Compound & System & Functional & Remark & Activation barrier (from the adsorbed state) [eV] & Transition-state energy (relative to the separated reactants) [eV] \\
\hline
OH- and NH-terminated β-Si$_{3}$N$_{4}$(0001) (6.0 OH/nm², 6.0 NH/nm²) & reaction O-H* + Hf(OtBu)4 → O-Hf(OtBu)3* + tBuOH (Hf(OtBu)4 = tetrakis(tert-butoxo)hafnium), 1.50 nm² cell & ωB97M-V//r2SCAN+rVV10 & r2SCAN+rVV10 missed its lab check on barriers; the slab has a lower form & 0.35 & -0.84 \\